Relaxed structures from a DFT study of the etch step (*O)3SiF + H2O(g) → (*O)2SiF(OH) + *OH (H2O breaking the Si-O back bond; once the site has reacted with 1 HF) on bare α-quartz SiO2(0001), closed by siloxane bridges

They can include metastable forms, forms that only their symmetry keeps from distorting, and reference structures, such as a clean host or a free molecule. Many lattices were held, and may come from another functional. Learned potentials proposed many of the starting structures, and made any amorphous part.

A slab (1 F, 17 H, 78 O and 35 Si atoms), relaxed in r2SCAN+rVV10 with the first 56 atoms held:
131
Lattice="12.8783 0 0 -6.4392 11.153 0 0 0 25" pbc="T T F"
O 4.898 0.035 6
H 0.004 0.703 6.009
O 0.299 1.628 6
H 8.283 2.296 6.009
O 8.578 3.221 6
H 3.683 3.89 6.009
O 3.978 4.815 6
H -0.916 5.483 6.009
O -0.621 6.408 6
H 7.363 7.076 6.009
O 7.658 8.001 6
H 2.764 8.669 6.009
O 3.058 9.595 6
H -1.836 10.263 6.009
H 6.634 0.006 6.192
H 2.035 1.599 6.192
H 10.314 3.192 6.192
H 5.714 4.786 6.192
H 1.115 6.379 6.192
H -3.484 7.972 6.192
H 4.794 9.565 6.192
O 7.541 0.274 6.441
O 2.942 1.867 6.441
O -1.658 3.46 6.441
O 6.621 5.053 6.441
O 2.022 6.647 6.441
O -2.578 8.24 6.441
O 5.701 9.833 6.441
Si 4.106 0.968 7.098
Si -0.493 2.562 7.098
Si 7.786 4.155 7.098
Si 3.187 5.748 7.098
Si -1.413 7.341 7.098
Si 6.866 8.935 7.098
Si 2.267 10.528 7.098
O 9.677 0.513 7.697
O 5.077 2.107 7.697
O 0.478 3.7 7.697
O 8.757 5.293 7.697
O 4.157 6.887 7.697
O -0.442 8.48 7.697
O -5.042 10.073 7.697
O -0.869 1.538 8.291
O 7.41 3.131 8.291
O 2.81 4.724 8.291
O -1.789 6.317 8.291
O 6.49 7.911 8.291
O 1.891 9.504 8.291
O -2.709 11.097 8.291
Si 10.744 0.739 8.89
Si 6.144 2.333 8.89
Si 1.545 3.926 8.89
Si -3.054 5.519 8.89
Si 5.225 7.113 8.89
Si 0.625 8.706 8.89
Si -3.974 10.299 8.89
O 6.546 0.879 9.45
O 10.212 4.053 9.411
O 4.711 10.436 9.444
O 1.935 2.48 9.474
O 5.644 5.666 9.461
O 0.986 7.247 9.486
O -3.546 8.857 9.464
O 10.166 1.585 10.138
O 5.543 3.165 10.127
O 0.929 4.751 10.139
O -3.633 6.357 10.135
O 4.625 7.946 10.13
O 0.054 9.549 10.139
O -4.58 11.134 10.128
Si 1.86 1.473 10.73
Si 10.3 3.099 10.709
Si 5.575 4.664 10.717
Si -3.622 7.856 10.722
Si 4.628 9.449 10.708
Si 0.042 11.052 10.722
Si 0.936 6.259 10.753
H -0.464 3.801 11.02
O -1.235 3.476 11.502
O 7.73 0.283 11.677
O 0.549 1.604 11.676
O 3.115 1.818 11.686
O 4.273 4.797 11.675
O 6.848 4.959 11.668
O -0.349 6.25 11.74
O 2.204 6.604 11.688
O 7.941 7.985 11.663
O -2.366 8.177 11.692
O 3.315 9.568 11.656
O 5.873 9.794 11.677
O -1.266 11.15 11.677
O 9.149 3.29 11.823
Si 7.87 0.358 13.293
Si 0.492 1.485 13.303
Si 3.246 1.909 13.302
Si 4.246 4.618 13.298
Si 6.999 5.055 13.283
Si 2.337 6.687 13.309
Si 7.902 7.813 13.287
Si -2.243 8.272 13.311
Si 3.278 9.411 13.277
Si 6.023 9.889 13.288
Si -1.3 11 13.304
Si 8.991 3.046 13.418
Si -0.4 6.135 13.375
O 8.951 1.461 13.702
O 4.289 3.06 13.692
O 7.989 6.256 13.672
O 3.357 7.862 13.694
O -1.222 9.444 13.709
O -5.845 11.066 13.671
O 7.571 3.669 13.849
O 1.941 10.08 13.843
O 3.787 0.5 13.863
O 6.413 0.618 13.933
O 1.793 2.219 13.924
O -0.306 4.637 13.916
O 2.909 5.291 13.867
O 5.545 5.329 13.93
O -1.731 6.861 13.892
O 0.884 6.949 13.939
O 6.558 8.479 13.85
O -3.702 8.565 13.929
O 4.559 10.162 13.926
O -0.823 2.072 13.983
O 10.115 3.766 14.305
Si -1.214 3.501 14.618
H 10.616 0.37 15.502
O 10.586 1.025 16.21
F -0.928 3.583 16.153
H 9.918 0.702 16.821

A slab (1 F, 17 H, 78 O and 35 Si atoms), relaxed in r2SCAN+rVV10 with the first 56 atoms held:
131
Lattice="12.8783 0 0 -6.4392 11.153 0 0 0 25" pbc="T T F"
O 4.898 0.035 6
H 0.004 0.703 6.009
O 0.299 1.628 6
H 8.283 2.296 6.009
O 8.578 3.221 6
H 3.683 3.89 6.009
O 3.978 4.815 6
H -0.916 5.483 6.009
O -0.621 6.408 6
H 7.363 7.076 6.009
O 7.658 8.001 6
H 2.764 8.669 6.009
O 3.058 9.595 6
H -1.836 10.263 6.009
H 6.634 0.006 6.192
H 2.035 1.599 6.192
H 10.314 3.192 6.192
H 5.714 4.786 6.192
H 1.115 6.379 6.192
H -3.484 7.972 6.192
H 4.794 9.565 6.192
O 7.541 0.274 6.441
O 2.942 1.867 6.441
O -1.658 3.46 6.441
O 6.621 5.053 6.441
O 2.022 6.647 6.441
O -2.578 8.24 6.441
O 5.701 9.833 6.441
Si 4.106 0.968 7.098
Si -0.493 2.562 7.098
Si 7.786 4.155 7.098
Si 3.187 5.748 7.098
Si -1.413 7.341 7.098
Si 6.866 8.935 7.098
Si 2.267 10.528 7.098
O 9.677 0.513 7.697
O 5.077 2.107 7.697
O 0.478 3.7 7.697
O 8.757 5.293 7.697
O 4.157 6.887 7.697
O -0.442 8.48 7.697
O -5.042 10.073 7.697
O -0.869 1.538 8.291
O 7.41 3.131 8.291
O 2.81 4.724 8.291
O -1.789 6.317 8.291
O 6.49 7.911 8.291
O 1.891 9.504 8.291
O -2.709 11.097 8.291
Si 10.744 0.739 8.89
Si 6.144 2.333 8.89
Si 1.545 3.926 8.89
Si -3.054 5.519 8.89
Si 5.225 7.113 8.89
Si 0.625 8.706 8.89
Si -3.974 10.299 8.89
O 1.935 2.467 9.436
O 10.181 4.058 9.445
O -3.556 8.847 9.446
O 4.697 10.431 9.439
O 6.554 0.883 9.45
O 5.637 5.671 9.479
O 0.965 7.247 9.499
O 5.52 3.161 10.118
O 0.958 4.757 10.145
O -3.636 6.36 10.131
O 4.59 7.942 10.115
O 0.072 9.563 10.148
O -4.551 11.117 10.138
O 10.193 1.596 10.151
Si 1.845 1.468 10.695
Si 10.375 3.105 10.741
Si 5.561 4.652 10.722
Si -3.637 7.858 10.711
Si 4.594 9.442 10.7
Si 0.035 11.069 10.732
Si 0.937 6.262 10.768
H -0.403 3.885 10.88
O -1.113 3.513 11.419
O 0.492 1.532 11.565
O 7.922 7.97 11.65
O 3.283 9.582 11.649
O 5.146 0.029 11.663
O 7.701 0.338 11.708
O 3.051 1.868 11.687
O 4.264 4.776 11.691
O 6.849 4.913 11.663
O 2.199 6.629 11.699
O -2.383 8.2 11.679
O 5.847 9.755 11.666
O -0.343 6.21 11.764
O 9.314 3.293 11.948
Si 0.348 1.422 13.176
Si 7.82 0.384 13.329
Si 3.097 1.929 13.309
Si 4.215 4.608 13.315
Si 7.002 5.01 13.277
Si 2.321 6.715 13.32
Si 7.875 7.786 13.272
Si -2.277 8.306 13.298
Si 3.242 9.441 13.276
Si 5.996 9.848 13.275
Si -1.37 11.053 13.292
Si -0.428 6.136 13.397
Si 9.051 3.03 13.52
O 11.722 1.84 13.58
O -5.864 11.029 13.642
O 7.977 6.229 13.657
O 3.328 7.896 13.706
O -1.284 9.496 13.704
O 3.692 0.524 13.838
O 8.928 1.442 13.806
O 1.597 2.218 13.85
O 4.137 3.065 13.753
O 7.589 3.637 13.844
O 6.52 8.434 13.837
O 1.891 10.088 13.836
O 6.35 0.654 13.939
O 2.906 5.332 13.885
O 5.549 5.262 13.936
O -1.751 6.902 13.873
O -3.744 8.563 13.914
O 4.541 10.168 13.916
O -0.435 4.663 14.042
O 0.863 6.947 13.952
H 11.313 1.26 14.237
O 10.047 3.713 14.568
Si -1.402 4.065 15.201
O -0.743 2.824 16.007
F -1.639 5.209 16.273
H -0.452 3.013 16.903

A slab (1 F, 17 H, 78 O and 35 Si atoms), relaxed in r2SCAN+rVV10 with the first 56 atoms held:
131
Lattice="12.8783 0 0 -6.4392 11.153 0 0 0 25" pbc="T T F"
O 4.898 0.035 6
H 0.004 0.703 6.009
O 0.299 1.628 6
H 8.283 2.296 6.009
O 8.578 3.221 6
H 3.683 3.89 6.009
O 3.978 4.815 6
H -0.916 5.483 6.009
O -0.621 6.408 6
H 7.363 7.076 6.009
O 7.658 8.001 6
H 2.764 8.669 6.009
O 3.058 9.595 6
H -1.836 10.263 6.009
H 6.634 0.006 6.192
H 2.035 1.599 6.192
H 10.314 3.192 6.192
H 5.714 4.786 6.192
H 1.115 6.379 6.192
H -3.484 7.972 6.192
H 4.794 9.565 6.192
O 7.541 0.274 6.441
O 2.942 1.867 6.441
O -1.658 3.46 6.441
O 6.621 5.053 6.441
O 2.022 6.647 6.441
O -2.578 8.24 6.441
O 5.701 9.833 6.441
Si 4.106 0.968 7.098
Si -0.493 2.562 7.098
Si 7.786 4.155 7.098
Si 3.187 5.748 7.098
Si -1.413 7.341 7.098
Si 6.866 8.935 7.098
Si 2.267 10.528 7.098
O 9.677 0.513 7.697
O 5.077 2.107 7.697
O 0.478 3.7 7.697
O 8.757 5.293 7.697
O 4.157 6.887 7.697
O -0.442 8.48 7.697
O -5.042 10.073 7.697
O -0.869 1.538 8.291
O 7.41 3.131 8.291
O 2.81 4.724 8.291
O -1.789 6.317 8.291
O 6.49 7.911 8.291
O 1.891 9.504 8.291
O -2.709 11.097 8.291
Si 10.744 0.739 8.89
Si 6.144 2.333 8.89
Si 1.545 3.926 8.89
Si -3.054 5.519 8.89
Si 5.225 7.113 8.89
Si 0.625 8.706 8.89
Si -3.974 10.299 8.89
O 6.548 0.878 9.446
O 10.216 4.054 9.409
O 4.709 10.435 9.442
O 1.931 2.476 9.466
O 5.644 5.664 9.452
O 0.981 7.244 9.483
O -3.544 8.855 9.458
O 10.169 1.586 10.139
O 5.538 3.164 10.125
O 0.934 4.75 10.142
O -3.637 6.356 10.133
O 4.629 7.945 10.132
O 0.055 9.548 10.139
O -4.58 11.131 10.128
Si 1.858 1.472 10.724
Si 10.298 3.1 10.708
Si 5.572 4.664 10.71
Si -3.623 7.856 10.717
Si 4.628 9.449 10.708
Si 0.042 11.053 10.72
Si 0.936 6.259 10.754
H -0.468 3.806 11.024
O -1.239 3.478 11.506
O 5.17 0.002 11.67
O 7.728 0.282 11.676
O 0.544 1.6 11.668
O 3.111 1.823 11.679
O 4.267 4.802 11.662
O 6.846 4.958 11.657
O -0.348 6.241 11.743
O 2.201 6.618 11.686
O 7.938 7.993 11.654
O -2.365 8.172 11.686
O 3.318 9.568 11.658
O 5.874 9.802 11.675
O 9.143 3.293 11.816
Si 7.868 0.359 13.294
Si 0.491 1.485 13.294
Si 3.244 1.913 13.295
Si 4.242 4.623 13.286
Si 6.996 5.058 13.273
Si 2.336 6.694 13.307
Si 7.901 7.816 13.278
Si -2.243 8.274 13.305
Si 3.276 9.414 13.281
Si 6.021 9.892 13.286
Si -1.301 11.005 13.298
Si 8.983 3.047 13.411
Si -0.401 6.137 13.378
O 8.954 1.463 13.688
O 4.287 3.065 13.678
O 7.989 6.258 13.657
O 3.359 7.865 13.696
O -1.222 9.447 13.697
O -5.849 11.069 13.676
O 7.564 3.672 13.842
O 6.558 8.482 13.846
O 1.937 10.079 13.839
O 3.782 0.502 13.853
O 6.409 0.625 13.926
O 1.79 2.221 13.916
O -0.307 4.642 13.933
O 2.903 5.292 13.856
O 5.541 5.339 13.914
O -1.733 6.864 13.89
O 0.883 6.953 13.939
O -3.703 8.57 13.919
O 4.56 10.166 13.928
O -0.826 2.072 13.973
O 10.111 3.774 14.29
Si -1.224 3.499 14.608
H 10.54 0.476 15.475
F -0.937 3.54 16.149
O 10.277 1.107 16.156
H 10.868 0.934 16.895

A slab (1 F, 17 H, 78 O and 35 Si atoms), relaxed in r2SCAN+rVV10 with the first 56 atoms held:
131
Lattice="12.8783 0 0 -6.4392 11.153 0 0 0 25" pbc="T T F"
O 4.898 0.035 6
H 0.004 0.703 6.009
O 0.299 1.628 6
H 8.283 2.296 6.009
O 8.578 3.221 6
H 3.683 3.89 6.009
O 3.978 4.815 6
H -0.916 5.483 6.009
O -0.621 6.408 6
H 7.363 7.076 6.009
O 7.658 8.001 6
H 2.764 8.669 6.009
O 3.058 9.595 6
H -1.836 10.263 6.009
H 6.634 0.006 6.192
H 2.035 1.599 6.192
H 10.314 3.192 6.192
H 5.714 4.786 6.192
H 1.115 6.379 6.192
H -3.484 7.972 6.192
H 4.794 9.565 6.192
O 7.541 0.274 6.441
O 2.942 1.867 6.441
O -1.658 3.46 6.441
O 6.621 5.053 6.441
O 2.022 6.647 6.441
O -2.578 8.24 6.441
O 5.701 9.833 6.441
Si 4.106 0.968 7.098
Si -0.493 2.562 7.098
Si 7.786 4.155 7.098
Si 3.187 5.748 7.098
Si -1.413 7.341 7.098
Si 6.866 8.935 7.098
Si 2.267 10.528 7.098
O 9.677 0.513 7.697
O 5.077 2.107 7.697
O 0.478 3.7 7.697
O 8.757 5.293 7.697
O 4.157 6.887 7.697
O -0.442 8.48 7.697
O -5.042 10.073 7.697
O -0.869 1.538 8.291
O 7.41 3.131 8.291
O 2.81 4.724 8.291
O -1.789 6.317 8.291
O 6.49 7.911 8.291
O 1.891 9.504 8.291
O -2.709 11.097 8.291
Si 10.744 0.739 8.89
Si 6.144 2.333 8.89
Si 1.545 3.926 8.89
Si -3.054 5.519 8.89
Si 5.225 7.113 8.89
Si 0.625 8.706 8.89
Si -3.974 10.299 8.89
O 10.201 4.052 9.416
O 4.716 10.438 9.442
O 6.547 0.88 9.451
O 1.947 2.472 9.46
O 5.64 5.663 9.454
O 0.974 7.245 9.484
O -3.544 8.86 9.467
O 10.154 1.576 10.136
O 5.545 3.166 10.129
O 0.97 4.747 10.145
O -3.633 6.36 10.133
O 4.625 7.945 10.129
O 0.059 9.552 10.14
O -4.581 11.136 10.134
Si 1.884 1.479 10.72
Si 10.253 3.09 10.706
Si 5.567 4.667 10.713
Si 0.936 6.244 10.746
Si -3.616 7.857 10.723
Si 4.632 9.448 10.706
Si 0.049 11.054 10.724
H -0.479 2.971 11.354
O -1.305 3.437 11.549
O 7.736 0.291 11.678
O 0.558 1.659 11.676
O 3.119 1.811 11.698
O 4.26 4.794 11.668
O 6.83 4.984 11.669
O -0.348 6.248 11.739
O 2.198 6.625 11.683
O 7.949 7.987 11.666
O -2.358 8.176 11.691
O 3.326 9.575 11.657
O 5.889 9.793 11.661
O -1.258 11.151 11.682
O 9.061 3.311 11.773
Si 7.88 0.359 13.296
Si 0.516 1.471 13.319
Si 3.265 1.907 13.316
Si 4.238 4.626 13.292
Si 6.981 5.073 13.284
Si 2.337 6.708 13.298
Si 7.912 7.813 13.289
Si -2.234 8.269 13.31
Si 3.297 9.422 13.284
Si 6.031 9.882 13.275
Si -1.286 10.996 13.309
Si 8.95 3.059 13.371
Si -0.391 6.143 13.365
O -5.812 11.053 13.635
O 8.952 1.481 13.696
O 4.295 3.071 13.692
O 7.992 6.256 13.674
O 3.368 7.867 13.69
O -1.209 9.438 13.707
O 7.545 3.68 13.846
O 2.888 5.291 13.848
O 6.568 8.479 13.848
O 1.954 10.085 13.841
O 3.801 0.497 13.869
O 6.424 0.62 13.933
O 1.806 2.215 13.934
O -0.28 4.645 13.937
O 5.527 5.355 13.923
O -1.728 6.853 13.889
O 0.887 6.957 13.941
O -3.691 8.564 13.93
O 4.581 10.171 13.912
O -0.81 2.059 13.98
O 10.109 3.779 14.219
Si -1.231 3.506 14.551
H 1.928 4.521 15.592
F -1.032 3.502 16.114
O 1.971 4.326 16.534
H 1.076 4.067 16.773

A slab (1 F, 17 H, 78 O and 35 Si atoms), relaxed in r2SCAN+rVV10 with the first 56 atoms held:
131
Lattice="12.8783 0 0 -6.4392 11.153 0 0 0 25" pbc="T T F"
O 4.898 0.035 6
H 0.004 0.703 6.009
O 0.299 1.628 6
H 8.283 2.296 6.009
O 8.578 3.221 6
H 3.683 3.89 6.009
O 3.978 4.815 6
H -0.916 5.483 6.009
O -0.621 6.408 6
H 7.363 7.076 6.009
O 7.658 8.001 6
H 2.764 8.669 6.009
O 3.058 9.595 6
H -1.836 10.263 6.009
H 6.634 0.006 6.192
H 2.035 1.599 6.192
H 10.314 3.192 6.192
H 5.714 4.786 6.192
H 1.115 6.379 6.192
H -3.484 7.972 6.192
H 4.794 9.565 6.192
O 7.541 0.274 6.441
O 2.942 1.867 6.441
O -1.658 3.46 6.441
O 6.621 5.053 6.441
O 2.022 6.647 6.441
O -2.578 8.24 6.441
O 5.701 9.833 6.441
Si 4.106 0.968 7.098
Si -0.493 2.562 7.098
Si 7.786 4.155 7.098
Si 3.187 5.748 7.098
Si -1.413 7.341 7.098
Si 6.866 8.935 7.098
Si 2.267 10.528 7.098
O 9.677 0.513 7.697
O 5.077 2.107 7.697
O 0.478 3.7 7.697
O 8.757 5.293 7.697
O 4.157 6.887 7.697
O -0.442 8.48 7.697
O -5.042 10.073 7.697
O -0.869 1.538 8.291
O 7.41 3.131 8.291
O 2.81 4.724 8.291
O -1.789 6.317 8.291
O 6.49 7.911 8.291
O 1.891 9.504 8.291
O -2.709 11.097 8.291
Si 10.744 0.739 8.89
Si 6.144 2.333 8.89
Si 1.545 3.926 8.89
Si -3.054 5.519 8.89
Si 5.225 7.113 8.89
Si 0.625 8.706 8.89
Si -3.974 10.299 8.89
O 6.545 0.879 9.448
O 10.194 4.052 9.416
O 4.719 10.438 9.445
O 1.941 2.471 9.466
O 5.644 5.665 9.455
O 0.986 7.25 9.487
O -3.545 8.86 9.464
O 10.15 1.575 10.136
O 5.543 3.165 10.128
O 0.976 4.753 10.141
O -3.634 6.361 10.132
O 4.632 7.946 10.133
O 0.048 9.549 10.135
O -4.578 11.135 10.137
Si 1.89 1.478 10.726
Si 10.273 3.09 10.706
Si 5.573 4.666 10.713
Si 0.939 6.247 10.748
Si -3.617 7.858 10.721
Si 4.636 9.449 10.708
Si 0.043 11.049 10.717
H -0.463 2.899 11.362
O -1.262 3.428 11.504
O 7.737 0.273 11.666
O 0.575 1.643 11.697
O 3.131 1.812 11.696
O 4.27 4.799 11.67
O 6.843 4.97 11.665
O -0.349 6.262 11.732
O 2.201 6.618 11.69
O 7.947 7.992 11.663
O -2.36 8.181 11.689
O 3.329 9.57 11.66
O 5.885 9.803 11.673
O -1.259 11.15 11.679
O 9.104 3.33 11.795
Si 7.884 0.361 13.279
Si 0.532 1.476 13.344
Si 3.281 1.909 13.312
Si 4.25 4.629 13.293
Si 6.999 5.063 13.28
Si 2.335 6.689 13.307
Si 7.915 7.812 13.286
Si -2.231 8.266 13.308
Si 3.29 9.41 13.281
Si 6.036 9.884 13.284
Si -1.281 10.992 13.305
Si 8.984 3.06 13.391
Si -0.396 6.129 13.359
O 8.964 1.472 13.67
O 4.315 3.069 13.686
O 8.001 6.254 13.666
O 3.358 7.863 13.701
O -1.205 9.436 13.706
O -5.815 11.053 13.661
O 7.568 3.675 13.849
O 6.569 8.476 13.848
O 1.961 10.092 13.847
O 3.812 0.498 13.873
O 6.431 0.619 13.926
O 1.831 2.209 13.948
O -0.298 4.628 13.896
O 2.909 5.291 13.862
O 5.547 5.348 13.923
O -1.729 6.851 13.885
O 0.883 6.942 13.943
O -3.689 8.566 13.928
O 4.576 10.162 13.925
O -0.789 2.069 13.997
O 10.122 3.761 14.273
Si -1.211 3.505 14.607
H 10.58 0.413 15.479
F -0.941 3.61 16.144
O 10.626 1.076 16.178
H 9.926 0.842 16.794

A slab (1 F, 17 H, 78 O and 35 Si atoms), relaxed in r2SCAN+rVV10 with the first 56 atoms held:
131
Lattice="12.8783 0 0 -6.4392 11.153 0 0 0 25" pbc="T T F"
O 4.898 0.035 6
H 0.004 0.703 6.009
O 0.299 1.628 6
H 8.283 2.296 6.009
O 8.578 3.221 6
H 3.683 3.89 6.009
O 3.978 4.815 6
H -0.916 5.483 6.009
O -0.621 6.408 6
H 7.363 7.076 6.009
O 7.658 8.001 6
H 2.764 8.669 6.009
O 3.058 9.595 6
H -1.836 10.263 6.009
H 6.634 0.006 6.192
H 2.035 1.599 6.192
H 10.314 3.192 6.192
H 5.714 4.786 6.192
H 1.115 6.379 6.192
H -3.484 7.972 6.192
H 4.794 9.565 6.192
O 7.541 0.274 6.441
O 2.942 1.867 6.441
O -1.658 3.46 6.441
O 6.621 5.053 6.441
O 2.022 6.647 6.441
O -2.578 8.24 6.441
O 5.701 9.833 6.441
Si 4.106 0.968 7.098
Si -0.493 2.562 7.098
Si 7.786 4.155 7.098
Si 3.187 5.748 7.098
Si -1.413 7.341 7.098
Si 6.866 8.935 7.098
Si 2.267 10.528 7.098
O 9.677 0.513 7.697
O 5.077 2.107 7.697
O 0.478 3.7 7.697
O 8.757 5.293 7.697
O 4.157 6.887 7.697
O -0.442 8.48 7.697
O -5.042 10.073 7.697
O -0.869 1.538 8.291
O 7.41 3.131 8.291
O 2.81 4.724 8.291
O -1.789 6.317 8.291
O 6.49 7.911 8.291
O 1.891 9.504 8.291
O -2.709 11.097 8.291
Si 10.744 0.739 8.89
Si 6.144 2.333 8.89
Si 1.545 3.926 8.89
Si -3.054 5.519 8.89
Si 5.225 7.113 8.89
Si 0.625 8.706 8.89
Si -3.974 10.299 8.89
O 6.548 0.878 9.448
O 10.211 4.053 9.412
O 4.71 10.435 9.442
O 1.933 2.478 9.47
O 5.645 5.665 9.457
O 0.984 7.246 9.484
O -3.545 8.856 9.461
O 10.167 1.585 10.138
O 5.541 3.165 10.126
O 0.931 4.751 10.14
O -3.635 6.357 10.134
O 4.627 7.945 10.131
O 0.058 9.548 10.141
O -4.58 11.133 10.128
Si 1.859 1.473 10.728
Si 10.3 3.098 10.71
Si 5.575 4.664 10.713
Si -3.624 7.857 10.72
Si 4.628 9.449 10.708
Si 0.043 11.053 10.721
Si 0.936 6.26 10.753
H -0.464 3.801 11.022
O -1.237 3.476 11.503
O 7.73 0.287 11.677
O 0.548 1.605 11.675
O 3.115 1.82 11.682
O 4.271 4.8 11.668
O 6.849 4.955 11.664
O -0.35 6.249 11.739
O 2.202 6.61 11.688
O 7.939 7.99 11.658
O -2.366 8.175 11.689
O 3.315 9.567 11.654
O 5.873 9.799 11.676
O -1.265 11.152 11.674
O 9.149 3.285 11.825
Si 7.867 0.359 13.293
Si 0.493 1.487 13.302
Si 3.247 1.911 13.297
Si 4.245 4.62 13.292
Si 6.999 5.057 13.28
Si 2.336 6.688 13.308
Si 7.9 7.817 13.283
Si -2.244 8.272 13.308
Si 3.278 9.412 13.276
Si 6.022 9.893 13.288
Si -1.302 11.001 13.301
Si 8.99 3.047 13.42
Si -0.401 6.136 13.374
O 8.946 1.462 13.711
O 4.292 3.062 13.682
O 7.99 6.259 13.663
O 3.357 7.863 13.693
O -1.222 9.444 13.703
O -5.845 11.068 13.671
O 6.556 8.481 13.847
O 1.94 10.081 13.842
O 3.784 0.5 13.858
O 6.411 0.619 13.932
O 1.795 2.223 13.92
O 7.571 3.673 13.851
O -0.308 4.638 13.914
O 2.907 5.29 13.861
O 5.544 5.334 13.922
O -1.733 6.861 13.89
O 0.883 6.949 13.939
O -3.703 8.569 13.924
O 4.558 10.166 13.924
O -0.821 2.074 13.984
O 10.115 3.765 14.307
Si -1.213 3.502 14.62
H 10.597 0.411 15.486
O 10.584 1.042 16.216
F -0.924 3.591 16.154
H 9.813 0.8 16.738

A slab (1 F, 17 H, 78 O and 35 Si atoms), relaxed in r2SCAN+rVV10 with the first 56 atoms held:
131
Lattice="12.8783 0 0 -6.4392 11.153 0 0 0 25" pbc="T T F"
O 4.898 0.035 6
H 0.004 0.703 6.009
O 0.299 1.628 6
H 8.283 2.296 6.009
O 8.578 3.221 6
H 3.683 3.89 6.009
O 3.978 4.815 6
H -0.916 5.483 6.009
O -0.621 6.408 6
H 7.363 7.076 6.009
O 7.658 8.001 6
H 2.764 8.669 6.009
O 3.058 9.595 6
H -1.836 10.263 6.009
H 6.634 0.006 6.192
H 2.035 1.599 6.192
H 10.314 3.192 6.192
H 5.714 4.786 6.192
H 1.115 6.379 6.192
H -3.484 7.972 6.192
H 4.794 9.565 6.192
O 7.541 0.274 6.441
O 2.942 1.867 6.441
O -1.658 3.46 6.441
O 6.621 5.053 6.441
O 2.022 6.647 6.441
O -2.578 8.24 6.441
O 5.701 9.833 6.441
Si 4.106 0.968 7.098
Si -0.493 2.562 7.098
Si 7.786 4.155 7.098
Si 3.187 5.748 7.098
Si -1.413 7.341 7.098
Si 6.866 8.935 7.098
Si 2.267 10.528 7.098
O 9.677 0.513 7.697
O 5.077 2.107 7.697
O 0.478 3.7 7.697
O 8.757 5.293 7.697
O 4.157 6.887 7.697
O -0.442 8.48 7.697
O -5.042 10.073 7.697
O -0.869 1.538 8.291
O 7.41 3.131 8.291
O 2.81 4.724 8.291
O -1.789 6.317 8.291
O 6.49 7.911 8.291
O 1.891 9.504 8.291
O -2.709 11.097 8.291
Si 10.744 0.739 8.89
Si 6.144 2.333 8.89
Si 1.545 3.926 8.89
Si -3.054 5.519 8.89
Si 5.225 7.113 8.89
Si 0.625 8.706 8.89
Si -3.974 10.299 8.89
O 10.181 4.052 9.423
O 1.074 7.264 9.45
O 6.543 0.878 9.454
O 1.884 2.493 9.532
O 5.648 5.671 9.474
O -3.558 8.85 9.451
O 4.709 10.447 9.47
O 10.147 1.588 10.136
O 5.521 3.162 10.114
O 0.905 4.789 10.103
O -3.623 6.359 10.137
O 4.625 7.95 10.124
O 0.051 9.54 10.14
O -4.577 11.136 10.126
Si 10.353 3.089 10.701
H -0.396 3.873 10.728
Si 5.582 4.652 10.718
Si 0.956 6.298 10.723
Si -3.632 7.862 10.719
Si 4.629 9.444 10.728
Si 0.042 11.045 10.724
Si 1.84 1.456 10.773
O -1.059 3.423 11.284
O -0.373 6.413 11.629
O 7.734 0.28 11.674
O 3.101 1.814 11.716
O 4.295 4.783 11.693
O 6.883 4.885 11.651
O 2.204 6.545 11.708
O 7.928 7.967 11.657
O -2.389 8.218 11.687
O 3.314 9.532 11.673
O 5.874 9.78 11.701
O -1.264 11.135 11.683
O 0.552 1.511 11.755
O 9.377 3.336 11.954
H -0.674 4.01 12.713
Si 7.874 0.324 13.294
Si 3.243 1.877 13.335
Si 4.272 4.584 13.314
Si 7.04 5.004 13.266
Si -0.422 6.108 13.252
Si 2.318 6.62 13.334
Si 7.905 7.773 13.28
Si -2.247 8.25 13.306
Si 3.266 9.365 13.298
Si 6.011 9.828 13.321
Si -1.293 10.972 13.31
Si 0.502 1.397 13.382
Si 9.068 3.002 13.512
O -0.309 4.528 13.473
O 8.028 6.211 13.637
O 8.975 1.406 13.709
O 4.296 3.025 13.708
O 3.311 7.816 13.72
O -1.219 9.414 13.716
O -5.831 10.974 13.744
O 7.629 3.633 13.848
O -1.743 6.813 13.83
O 6.545 8.399 13.846
O 1.914 10.034 13.829
O 3.793 0.464 13.874
O 6.419 0.599 13.931
O 2.941 5.25 13.897
O 5.593 5.274 13.926
O 0.85 6.834 13.95
O -3.707 8.529 13.935
O 4.551 10.092 13.949
O -0.843 1.963 14.015
O 1.797 2.146 13.991
O 10.139 3.59 14.555
Si -1.498 2.804 15.234
O -0.508 3.753 16.079
F 10.792 1.737 16.25
H -0.447 3.564 17.018
